At the mTASK level, hafnium substituting for magnesium (HfMg) in zincblende MgSe (1 in 27) shows a theoretical gap between filled and empty levels of 1.351 eV.
According to HSE, gold substituting for platinum (AuPt) in cubic AlPt<sub>3</sub> (1 in 24) has a substitution energy of 0.76 eV.
According to GGA-PBEsol, cubic RuV<sub>3</sub> (#225) has a formation energy of -0.29 eV/atom.
According to r²SCAN+SOC, tetragonal In<sub>3</sub>Au<sub>2</sub>Sb (#115) has a formation energy of -0.22 eV/atom.
At the r²SCAN level, the (100) surface of Fe6Ga2Al (C2/m) (5.9 Å film) shows a magnetic moment of 1.77 μB/atom.
According to r²SCAN, Mg substituting for Cu in BeCu2I4 (I-42m) (1 in 10) has a lattice constant a of 6.148 Å, a lattice constant c of 11.42 Å, a mean distance from the doped site to its 4 nearest neighbours of 3.027 Å and a change in volume per atom of 3.940 %.
According to MACE-MPA-0 (machine-learned potential), tetragonal Co<sub>4</sub>TiGe<sub>6</sub> (#121) has a lowest optical phonon at the zone centre (negative if imaginary) of 65.54 cm⁻¹.
According to r²SCAN, the (0001) facet of hexagonal InPt<sub>3</sub> (#194) (11.5 Å film) has a work function of 5.11 eV.